We ran r2SCAN+rVV10 on spinel Y2CdSe4 (space group Fd-3m) and found that its lattice thermal conductivity κa at 300 K from r2SCAN BTE calculations is 3.61 W/mK, its lattice thermal conductivity along the b axis at 300 K (BTE, r2SCAN) is 3.61 W/mK, its lattice thermal conductivity along [001] at 300 K obtained by solving the BTE with r2SCAN force constants is 3.61 W/mK, its phonon mean free path at 50% cumulative lattice thermal conductivity at 300 K (BTE, r2SCAN) is 96.0 nm, its Tr(κL)/3 of the isotopically pure material at 300 K (BTE, r2SCAN functional) is 3.63 W/mK and its fractional four-phonon contribution to the inverse lifetime of heat-carrying phonons at 300 K from Boltzmann transport theory at the r2SCAN level is 13.7 %.

We ran DFT-r2SCAN on Gd₃BiO₃ (space group No. 12) (remark: without scattering by spins) and found that its lattice thermal conductivity κa at 300 K from r2SCAN BTE calculations is 2.20 W/mK, its lattice thermal conductivity along the b axis at 300 K (BTE, r2SCAN) is 3.54 W/mK, its lattice thermal conductivity along [001] at 300 K obtained by solving the BTE with r2SCAN force constants is 1.91 W/mK, its Tr(κL)/3 of the isotopically pure material at 300 K (BTE, r2SCAN functional) is 2.50 W/mK and its max. principal κL (300 K, BTE, r2SCAN) is 3.54 W/mK.

We ran DFT-r2SCAN on HgIn₂O₄ (space group No. 227) and found that its lattice thermal conductivity κa at 300 K from r2SCAN BTE calculations is 4.29 W/mK, its lattice thermal conductivity along the b axis at 300 K (BTE, r2SCAN) is 4.29 W/mK, its lattice thermal conductivity along [001] at 300 K obtained by solving the BTE with r2SCAN force constants is 4.29 W/mK, its phonon mean free path at 50% cumulative lattice thermal conductivity at 300 K (BTE, r2SCAN) is 8.3 nm, its Tr(κL)/3 of the isotopically pure material at 300 K (BTE, r2SCAN functional) is 4.29 W/mK and its fractional four-phonon contribution to the inverse lifetime of heat-carrying phonons at 300 K from Boltzmann transport theory at the r2SCAN level is 8.6 %.

When ZnGaPS (space group No. 160) is calculated with r2SCAN+rVV10, the lattice thermal conductivity κa at 300 K from r2SCAN BTE calculations is 33.13 W/mK, the lattice thermal conductivity along the b axis at 300 K (BTE, r2SCAN) is 33.13 W/mK, the lattice thermal conductivity along [001] at 300 K obtained by solving the BTE with r2SCAN force constants is 35.47 W/mK, the phonon mean free path at 50% cumulative lattice thermal conductivity at 300 K (BTE, r2SCAN) is 440.4 nm, the Tr(κL)/3 of the isotopically pure material at 300 K (BTE, r2SCAN functional) is 35.62 W/mK and the fractional four-phonon contribution to the inverse lifetime of heat-carrying phonons at 300 K from Boltzmann transport theory at the r2SCAN level is 11.1 %.

When silver metagermanate (space group No. 19) is calculated with DFT-r2SCAN, the lattice thermal conductivity κa at 300 K from r2SCAN BTE calculations is 1.59 W/mK, the lattice thermal conductivity along the b axis at 300 K (BTE, r2SCAN) is 1.15 W/mK, the lattice thermal conductivity along [001] at 300 K obtained by solving the BTE with r2SCAN force constants is 1.38 W/mK, the phonon mean free path at 50% cumulative lattice thermal conductivity at 300 K (BTE, r2SCAN) is 11.0 nm, the Tr(κL)/3 of the isotopically pure material at 300 K (BTE, r2SCAN functional) is 1.38 W/mK and the fractional four-phonon contribution to the inverse lifetime of heat-carrying phonons at 300 K from Boltzmann transport theory at the r2SCAN level is 11.5 %.

We ran DFT-r2SCAN on BaSr₂O₃ (space group No. 164) and found that its lattice thermal conductivity κa at 300 K from r2SCAN BTE calculations is 4.24 W/mK, its lattice thermal conductivity along the b axis at 300 K (BTE, r2SCAN) is 4.24 W/mK, its lattice thermal conductivity along [001] at 300 K obtained by solving the BTE with r2SCAN force constants is 4.15 W/mK, its phonon mean free path at 50% cumulative lattice thermal conductivity at 300 K (BTE, r2SCAN) is 19.1 nm, its Tr(κL)/3 of the isotopically pure material at 300 K (BTE, r2SCAN functional) is 4.22 W/mK and its r2SCAN four-phonon scattering fraction for heat-carrying modes at 300 K is 10.5 %.

We ran DFT-r2SCAN on BaMn₂Sb₂ (space group No. 139) (remark: without scattering by spins) and found that its lattice thermal conductivity κa at 300 K from r2SCAN BTE calculations is 2.64 W/mK, its lattice thermal conductivity along the b axis at 300 K (BTE, r2SCAN) is 2.64 W/mK, its lattice thermal conductivity along [001] at 300 K obtained by solving the BTE with r2SCAN force constants is 1.31 W/mK, its Tr(κL)/3 of the isotopically pure material at 300 K (BTE, r2SCAN functional) is 2.20 W/mK and its max. principal κL (300 K, BTE, r2SCAN) is 2.64 W/mK.

We ran DFT-r2SCAN on Ca₃AlN₃ (space group No. 14) and found that its lattice thermal conductivity κa at 300 K from r2SCAN BTE calculations is 3.32 W/mK, its lattice thermal conductivity along the b axis at 300 K (BTE, r2SCAN) is 3.23 W/mK, its lattice thermal conductivity along [001] at 300 K obtained by solving the BTE with r2SCAN force constants is 3.43 W/mK, its phonon mean free path at 50% cumulative lattice thermal conductivity at 300 K (BTE, r2SCAN) is 19.3 nm, its Tr(κL)/3 of the isotopically pure material at 300 K (BTE, r2SCAN functional) is 3.33 W/mK and its fractional four-phonon contribution to the inverse lifetime of heat-carrying phonons at 300 K from Boltzmann transport theory at the r2SCAN level is 9.2 %.